Simulation summary

With PET-OMAD-S (machine-learned potential), we obtain for the (100) surface of VW3Ge2Si6 [C2/m] (11.8 Å film) a surface energy of 2.18 J/m2.
Calculations on gold (100) [I4/mmm] (11.9 Å thick) with MACE-MPA-0 (machine-learned potential) yield a surface energy of 0.98 J/m2. In experiments on Au (Fm-3m), the mean surface energy is 1.4 J/m² (solid-vapor).
With PBE, we obtain for the (010) surface of Sr3P4 [Fdd2] (4.3 Å film) (remark: doubtful: it includes the strain energy of another functional's geometry) a surface energy of 0.54 J/m2.
Calculations on lithium thiogallate (112̄0) [P3m1] (3.8 Å thick) with PET-MAD-S 1.6 (machine-learned potential) yield a surface energy of 0.27 J/m2.
Calculations on indium monotelluride (101̄0) [P6₃/mmc] (11.2 Å thick) with PBE yield a surface energy of 0.23 J/m2.
With PBE, we obtain for the (100) surface of TiNbO4 [I-4m2] (5.9 Å film) a surface energy of 0.65 J/m2.
With PBEsol, we obtain for the (11-20) surface of Pb3SSeTe [P3m1] (8.7 Å film) a surface energy of 0.34 J/m2.
Calculations on Sn₂Si₃C₂Ge₃ (112̄0) [R3m] (5.6 Å thick) with SevenNet-l3i5 (machine-learned potential) yield a surface energy of 0.41 J/m2.
Calculations on RbBSe₃ (001) [P2₁/c] (11.9 Å thick) with r2SCAN yield a surface energy of 0.31 J/m2.
With PBEsol, we obtain for NaSi₂ (001) [P4₁32] (4.8 Å thick) a surface energy of 0.68 J/m2.
Calculations on face-centered cubic ruthenium (111) (6.5 Å thick) with PBE (remark: doubtful: it includes the strain energy of another functional's geometry) yield a surface energy of 2.25 J/m2.
Calculations on α-copper indium diselenide (110) (4.2 Å thick) with PBE+D3 (remark: doubtful: it includes the strain energy of another functional's geometry) yield a surface energy of 0.50 J/m2.
Calculations on nickel monosilicide (001) [Pmmn] (18.7 Å thick) with PET-OMAD-S (machine-learned potential) yield a surface energy of 1.93 J/m2.
Calculations on the (10-10) surface of w-BN [P63mc] (8.8 Å film) with PET-OMat-S (machine-learned potential) yield a surface energy of 2.05 J/m2.
Calculations on Al₅P₂As₃ (010) [Cm] (5.9 Å thick) with PBEsol yield a surface energy of 0.93 J/m2.
Calculations on theta-aluminum oxide (001) (5.5 Å thick) with PBE yield a surface energy of 0.91 J/m2. Experiment gives Al2O3 (phase not stated) a mean surface energy of 0.905 J/m² (face).
Calculations on Mg₃Zn₂O₅ (001) [Immm] (15.1 Å thick) with rigid-ion Morse (force field) yield a surface energy of 1.96 J/m2.
With PBEsol, we obtain for Y₂In (101̄0) [P6₃/mmc] (18.5 Å thick) a surface energy of 1.20 J/m2.
Calculations on the (110) surface of Zr2CN [P4/mmm] (9.3 Å film) with AM05 (remark: doubtful: it includes the strain energy of another functional's geometry) yield a surface energy of 1.64 J/m2.
Calculations on rutile tin dioxide (100) [P4₂/mnm] (9.6 Å thick) with PBE yield a surface energy of 1.08 J/m2.
With PBE, we obtain for the (11-20) surface of Cs2PdC2 [P-3m1] (5.7 Å film) a surface energy of 0.14 J/m2.
Calculations on anatase titanium dioxide (110) (5.3 Å thick) with SevenNet-0 (machine-learned potential) yield a surface energy of 0.93 J/m2. In experiments on TiO2 (anatase, I41/amd), the mean surface energy is 0.7 J/m².
With LDA (VWN), we obtain for Cu₃Sn (0001) [P6₃/mmc] (4.3 Å thick) (remark: doubtful: it includes the strain energy of another functional's geometry) a surface energy of 1.35 J/m2.
With r2SCAN, we obtain for α-tungsten monoboride (110) (4.4 Å thick) a surface energy of 2.47 J/m2.